crystal, symmetry, method, G [GPa], modulus of elasticity [GPa]
Br6GeHf, R3, r²SCAN, 5, 14